With r2SCAN+rVV10, we obtain for the (111) surface of Tl2B12H12 (Fm-3) a surface energy of 0.13 J/m².

With DFT (r2SCAN), we obtain for a (110)-oriented surface of RbAlS3 (No. 9) a surface energy of 0.11 J/m².

Calculations on a (111)-oriented surface of BaRu2Ge2 (No. 70) with DFT (r2SCAN) yield a surface energy of 1.08 J/m².

Calculations on a (331)-oriented surface of Hf3Ga3C (No. 227) with DFT (r2SCAN) yield a surface energy of 1.58 J/m².